Simulation summary

1. SnGeIn4Te8 [C2/m, monoclinic], nanosheet, 1 layer: optB88-vdW density of states within about 0.2 eV of the Fermi level 0.275 states/eV per atom
2. GdAl2Si2 [P-3m1]: r2SCAN+SOC density of states within about 0.2 eV of the Fermi level 0.325 states/eV per atom, largest spin moment on one atom 6.812 μB, largest orbital moment on one atom, in size 0.003 μB
3. MoB (molybdenum monoboride), (100) slab, about 8 Å thick: r2SCAN density of states within about 0.2 eV of the Fermi level 0.589 states/eV per atom
4. PdAu, (100) slab, about 9 Å thick ({0001} on the underlying hexagonal axes), with Cu for the outermost Au: PBEsol density of states within about 0.2 eV of the Fermi level 0.745 states/eV per atom
5. TaAu2Cu, (110) film, about 8 Å thick: TM density of states within about 0.2 eV of the Fermi level 0.708 states/eV per atom
6. ZrNbCGe (11-20) surface [P-3m1, trigonal], 8.1 Å film: r2SCAN+rVV10 density of states within about 0.2 eV of the Fermi level 0.499 states/eV per atom
7. GeSeTe [P3m1, trigonal]: LDA density of states within about 0.2 eV of the Fermi level 0.563 states/eV per atom, mean Fermi velocity 6.818 10⁵ m/s, shear modulus (Hill average) 9.52 GPa, Young's modulus (Hill average) 26.83 GPa, elastic constant C11 75.95 GPa, elastic constant C12 49.52 GPa
8. CuSn2 (111) surface [Fm-3m, cubic], 7.4 Å film: HSE06 (remark: doubtful) density of states within about 0.2 eV of the Fermi level 0.282 states/eV per atom